Crystal; Case; Theory; Remark; Desorption energy E_des of the gaseous product [eV]
dried amorphous SiO2, with strained, exposed Si and 1.4 free OH per nm²; "reaction O-H* + Si2Cl6 → O-Si(SiCl3)Cl2* + HCl (first ligand exchange; SiCl3 = trichlorosilyl), 1.45 nm² cell"; HSE06-D3(BJ)//r2SCAN+rVV10 with a CCSD(T) cluster correction; "not checked against measurements; includes a rearrangement after desorption; one patch of a glass that a learned potential made"; -0.31